First-principles data

## BaMnS2O8 (R-3), neutral Mn_i center, 36-atom supercell
r²SCAN results
remark: doubtful: two programs disagree under PBEsol
total magnetization of the cell: 20 μ_B

## Mg3ZnO4 (R3m), Ag_Mg center (site 2 of 6), 5.56% Ag doping
MVS results
total magnetization of the cell: 1.002 μ_B
highest spin moment of any atom: 0.382 μ_B

## cation-ordered rock-salt Li3NbO4, Al_Nb center, on 1 of 4 sublattice sites
r²SCAN results
total magnetization of the cell: 2 μ_B
highest spin moment of any atom: 0.557 μ_B

## MgZrIrCo (F-43m), Ni_Co center, on 1 of 8 sublattice sites
DFT-LDA results
remark: doubtful
total magnetization of the cell: 0.000 μ_B

## Co2GeSi (R3), Zn substituting for Ge (site 2 of 2), 1 in 8
r2SCAN+rVV10 results
remark: doubtful: the moment doesn't fit the electron count, so bands are partly filled on this k-mesh
total magnetization of the cell: 3.859 μ_B
highest spin moment of any atom: 0.842 μ_B

## Sr2CaPbSe4 (P2/m), Al substituting for Pb, 1 in 4
TM results
total magnetization of the cell: 1 μ_B
highest spin moment of any atom: 0.246 μ_B

## BiTaO4 (P-1), Re_Ta center (site 1 of 2), on 1 of 4 sublattice sites
GGA-PBEsol results
total magnetization of the cell: 2 μ_B
highest spin moment of any atom: 0.874 μ_B

## Zr2PtGa2 (P4/mbm), V substituting for Zr, 1 in 12
GGA-PBEsol results
remark: doubtful
total magnetization of the cell: 1.05 μ_B

## zinc-blende BeSe (F-43m), Ru substituting for Be, 1 in 27
MS0 results
total magnetization of the cell: 2 μ_B
highest spin moment of any atom: 1.354 μ_B

## ScRhZn4 (F-43m), W_Sc center, on 1 of 4 sublattice sites
r²SCAN results
total magnetization of the cell: 3 μ_B
highest spin moment of any atom: 1.674 μ_B

## MgSiO3 post-perovskite (Cmcm), B_Si center, on 1 of 12 sublattice sites
GGA-PBEsol results
total magnetization of the cell: 1 μ_B
highest spin moment of any atom: 0.324 μ_B

## molybdenite (MoS2) (P63/mmc), Li_Mo center, on 1 of 8 sublattice sites
DFT-LDA results
remark: doubtful
total magnetization of the cell: 0.364 μ_B
highest spin moment of any atom: 0.072 μ_B

## CsCuS (Cmcm), neutral V_Cs center, 36-atom supercell
GGA-PBEsol results
remark: doubtful: the moment doesn't fit the electron count, so bands are partly filled on this k-mesh
total magnetization of the cell: 0.769 μ_B
highest spin moment of any atom: 0.061 μ_B

## CaPd3S4 (Pm-3n), N_S center, on 1 of 16 sublattice sites
r2SCAN+rVV10 results
total magnetization of the cell: 1 μ_B
highest spin moment of any atom: 0.598 μ_B

## Ru2NiCu (P4/mmm), Mn_Cu center, on 1 of 9 sublattice sites
GGA-PBEsol results
remark: doubtful
total magnetization of the cell: 0.839 μ_B

## HfSnS4 (C2/m), As_S center (next to 2 Hf and 1 Sn), on 1 of 24 sublattice sites
GGA-PBEsol results
remark: doubtful: the moment doesn't fit the electron count, so bands are partly filled on this k-mesh
total magnetization of the cell: 1.36 μ_B
highest spin moment of any atom: 0.741 μ_B

## 2H-WS2 (P63/mmc), Li_W center, on 1 of 8 sublattice sites
SCAN0 results
remark: doubtful
total magnetization of the cell: 1 μ_B

## CrAl (Pnma), Mo substituting for Cr (next to 8 Al and 6 Cr), 1 in 16
SCAN+rVV10 results
remark: doubtful: the moment doesn't fit the electron count, so bands are partly filled on this k-mesh
total magnetization of the cell: 1.832 μ_B
highest spin moment of any atom: 3.125 μ_B

## MgP4 (P-1), Pb_P center (4-fold site), on 1 of 24 sublattice sites
GGA-PBEsol results
remark: doubtful
total magnetization of the cell: 0.491 μ_B
highest spin moment of any atom: 0.077 μ_B

## CaMg2Al2N4 (Cm), neutral Mg vacancy (3-fold site), 27-atom cell
TPSS results
total magnetization of the cell: 2 μ_B
highest spin moment of any atom: 0.378 μ_B

## RbKAuSb (P21/m), Ca_Rb center, on 1 of 8 sublattice sites
r2SCAN+D3(BJ) results
remark: doubtful
total magnetization of the cell: 0.000 μ_B
highest spin moment of any atom: 0.000 μ_B

## Ba2ZrTiO6 (P4mm), Bi_Zr center, on 1 of 4 sublattice sites
vdW-DF results
remark: doubtful
total magnetization of the cell: 0.326 μ_B
highest spin moment of any atom: 0.062 μ_B

## Mn3ZnF8 (C222), neutral F vacancy (site 3 of 3), 36-atom cell
r2SCAN+rVV10 results
remark: not the ground state
total magnetization of the cell: 44 μ_B
highest spin moment of any atom: 4.437 μ_B

## fergusonite LaNbO4 (C2/c), Sr_La center, on 1 of 4 sublattice sites
r²SCAN results
total magnetization of the cell: 1 μ_B
highest spin moment of any atom: 0.078 μ_B